Q: What does r2SCAN give for Co5Ni (Amm2)?
A: The Co 3d electron count per atom (filled states) is 7.8, the Co 3d-band center vs. EF (occupied states) is -2.77 eV, the Ni 3d electron count per atom (filled states) is 8.8 and the Ni 3d-band center vs. EF (occupied states) is -2.50 eV.

Task: estimate the r2SCAN result for K3TbDy2O6 (C2/m).
Answer: K 3p electron count per atom (filled states) 6.0, mean energy of the filled potassium 3p states measured from the valence band edge -12.20 eV, Tb 5d electron count per atom (filled states) 1.3, mean energy of the filled terbium 5d states measured from the valence band edge -1.62 eV, Dy 5d electron count per atom (filled states) 1.3 and mean energy of the filled dysprosium 5d states measured from the valence band edge -1.61 eV

Task: estimate the r2SCAN result for Hf6Pd7Ga16 (Fm-3m).
Answer: Hf 5d electron count per atom (filled states) 3.1, Hf 5d-band center vs. EF (occupied states) -2.35 eV, Pd 4d electron count per atom (filled states) 9.2, Pd 4d-band center vs. EF (occupied states) -4.35 eV, Ga 4s electron count per atom (filled states) 1.0 and Ga 4s-band center vs. EF (occupied states) -7.34 eV

Task: estimate the r2SCAN result for InS (indium monosulfide) (I4/mmm).
Answer: In 5s electron count per atom (filled states) 1.1, mean energy of the filled indium 5s states measured from the valence band edge -5.36 eV, In 5p electron count per atom (filled states) 1.5, S 3p electron count per atom (filled states) 4.6 and mean energy of the filled sulfur 3p states measured from the valence band edge -3.17 eV

Q: What does r2SCAN give for LaGe2 (lanthanum digermanide) (Cmmm)?
A: The Ge 4p electron count per atom (filled states) is 2.7 and the Ge 4p-band center vs. EF (occupied states) is -3.24 eV.

Task: estimate the r2SCAN+rVV10 result for Lu2CdSe4 (Fd-3m).
Answer: Lu 5d electron count per atom (filled states) 1.8, Lu 4f electron count per atom (filled states) 14, mean energy of the filled lutetium 4f states measured from the valence band edge -4.23 eV, Cd 4d electron count per atom (filled states) 10, mean energy of the filled cadmium 4d states measured from the valence band edge -8.10 eV and Se 4p electron count per atom (filled states) 4.8

Task: estimate the r2SCAN result for CaYB (Cmcm).
Answer: Y 4d electron count per atom (filled states) 2.0, Y 4d-band center vs. EF (occupied states) -1.76 eV, B 2p electron count per atom (filled states) 2.5 and B 2p-band center vs. EF (occupied states) -3.23 eV

Task: estimate the r2SCAN result for NbBi12O20 (I23).
Answer: O 2p electron count per atom (filled states) 4.8 and O 2p-band center vs. EF (occupied states) -5.36 eV

Task: estimate the r2SCAN+rVV10 result for La3Te2S2 (C2/m).
Answer: La 5d electron count per atom (filled states) 1.9, La 4f electron count per atom (filled states) 0.2, La 4f-band center vs. EF (occupied states) -3.02 eV, Te 5s electron count per atom (filled states) 1.6, Te 5s-band center vs. EF (occupied states) -11.84 eV and Te 5p electron count per atom (filled states) 4.5

Task: estimate the r2SCAN result for Sc3S4 (I4/mmm).
Answer: Sc 3d electron count per atom (filled states) 1.8, S 3p electron count per atom (filled states) 4.8 and S 3p-band center vs. EF (occupied states) -4.28 eV

Task: estimate the r2SCAN result for Hf4CuGe (I422).
Answer: Ge 4p electron count per atom (filled states) 3.2 and Ge 4p-band center vs. EF (occupied states) -3.19 eV

Q: What does r2SCAN give for Ga6AgMg (Cmmm)?
A: The Ag 4d electron count per atom (filled states) is 9.7, the Ag 4d-band center vs. EF (occupied states) is -5.50 eV, the Ga 4s electron count per atom (filled states) is 1.3, the Ga 4s-band center vs. EF (occupied states) is -5.55 eV, the Ga 4p electron count per atom (filled states) is 2.0 and the Ga 4p-band center vs. EF (occupied states) is -4.00 eV.

Task: estimate the r2SCAN result for BiPd6Sc (P4/mmm).
Answer: Bi 6p electron count per atom (filled states) 3.0 and Bi 6p-band center vs. EF (occupied states) -4.64 eV

Task: estimate the r2SCAN result for UAu2Si2 (I4/mmm).
Answer: Si 3p electron count per atom (filled states) 3.0 and Si 3p-band center vs. EF (occupied states) -4.22 eV

Q: What does r2SCAN give for Pd7La3Sb4 (C2/m)?
A: The Sb 5s electron count per atom (filled states) is 1.5, the Sb 5s-band center vs. EF (occupied states) is -9.79 eV, the Sb 5p electron count per atom (filled states) is 3.5 and the Sb 5p-band center vs. EF (occupied states) is -3.16 eV.

Task: estimate the r2SCAN+rVV10 result for RbH2SBr (Pmma).
Answer: Rb 4p electron count per atom (filled states) 6.0, mean energy of the filled rubidium 4p states measured from the valence band edge -9.13 eV, H 1s electron count per atom (filled states) 0.6, mean energy of the filled hydrogen 1s states measured from the valence band edge -4.75 eV, S 3p electron count per atom (filled states) 4.5 and Br 4p electron count per atom (filled states) 5.7